{"compound": "TlCu4S3", "space_group": "P4/mmm", "method": "r2SCAN meta-GGA", "bulk modulus B_0 [GPa]": 56}
{"compound": "Hg2GaTe3Br", "space_group": "P21", "method": "r2SCAN+rVV10", "bulk modulus B_0 [GPa]": 24}
{"compound": "TlV2O5", "space_group": "P21/c", "method": "r2SCAN+U", "bulk modulus B_0 [GPa]": 21}
{"compound": "ordered WAs2Te1.5Se0.5", "space_group": "Pm", "method": "r2SCAN+rVV10", "bulk modulus B_0 [GPa]": 35}
{"compound": "CuTcO4", "space_group": "Cmcm", "method": "r2SCAN+U", "bulk modulus B_0 [GPa]": 37}
{"compound": "SrZn2(AsO4)2", "space_group": "P21/c", "method": "r2SCAN meta-GGA", "bulk modulus B_0 [GPa]": 63}
{"compound": "CH2BN", "space_group": "Pmm2", "method": "r2SCAN+rVV10", "bulk modulus B_0 [GPa]": 87}
{"compound": "Al5Se8", "space_group": "F-43m", "method": "r2SCAN+rVV10", "bulk modulus B_0 [GPa]": 61}
{"compound": "beta-metaboric acid", "method": "r2SCAN meta-GGA", "bulk modulus B_0 [GPa]": 27}
{"compound": "Fe3Co4", "space_group": "P4/mmm", "method": "r2SCAN meta-GGA", "bulk modulus B_0 [GPa]": 201}
{"compound": "ordered In0.75Ga0.25S", "space_group": "Pm", "method": "r2SCAN meta-GGA", "bulk modulus B_0 [GPa]": 27}
{"compound": "ordered NbGa1.5Al2.5Si", "space_group": "P321", "method": "DFT (PBEsol)", "bulk modulus B_0 [GPa]": 119}
{"compound": "inverse perovskite Ba3GeO", "space_group": "Pnma", "method": "r2SCAN meta-GGA", "bulk modulus B_0 [GPa]": 40}
{"compound": "LiY2Mg2AlB12", "space_group": "Pmc21", "method": "r2SCAN meta-GGA", "bulk modulus B_0 [GPa]": 167}
{"compound": "ScNbN2", "space_group": "I41/amd", "method": "r2SCAN meta-GGA", "bulk modulus B_0 [GPa]": 273}
{"compound": "RhAsSe", "space_group": "Pbca", "method": "r2SCAN+rVV10", "bulk modulus B_0 [GPa]": 141}
{"compound": "CdPdO3", "space_group": "R-3", "method": "r2SCAN+rVV10", "bulk modulus B_0 [GPa]": 167}
{"compound": "Na3WSb3Te2O18", "space_group": "P321", "method": "r2SCAN+rVV10", "bulk modulus B_0 [GPa]": 116}
{"compound": "Ba2Se7O16", "space_group": "P1", "method": "r2SCAN meta-GGA", "bulk modulus B_0 [GPa]": 13}
{"compound": "Na9RhSi6O18", "space_group": "R3", "method": "r2SCAN+rVV10", "bulk modulus B_0 [GPa]": 91}
{"compound": "LaYTi2O5S2", "space_group": "P4/nmm", "method": "r2SCAN meta-GGA", "bulk modulus B_0 [GPa]": 131}
{"compound": "Mn2AsTe", "space_group": "P-6m2", "method": "r2SCAN meta-GGA", "bulk modulus B_0 [GPa]": 65}
{"compound": "Co4PtGa5", "space_group": "R-3m", "method": "r2SCAN meta-GGA", "bulk modulus B_0 [GPa]": 180}
{"compound": "Li3MgSi4", "space_group": "C2", "method": "r2SCAN meta-GGA", "bulk modulus B_0 [GPa]": 57}